Calculated properties

| Formula | System | Theory | Remark | Result |
|---|---|---|---|---|
| amorphous HfO2 surface with 6.7 nm⁻² OH, modified by OH→F replacement at 5.0 nm⁻² | recoil ejection of HfF from the surface, outward-normal kick to the whole HfF group, 3 Hf-O and 2 Hf-F bonds to the surface, Hf 1.91 Å below the highest atom, 1.19 nm² cell, 0 K | r2SCAN+rVV10 on r2SCAN geometries | not checked against measurements; a learned potential made the glass | rigid separation energy of neutral HfF from the surface (no atoms relaxed) 20.59 eV |
| Si(110) with an on-top H monolayer (one per top Si) plus an additional 3.2 HF per nm² | recoil ejection of H from the surface, H atom 0.03 Å below the topmost atom, with 1 H-Si bond to the surface, recoil along the outward surface normal, 1.25 nm² cell, 0 K | PBEsol on r2SCAN geometries | the same calculation in r2SCAN missed its lab check on differences between elements' cohesive energies | ΔE for removal of neutral H to infinity (all atoms frozen) 3.86 eV |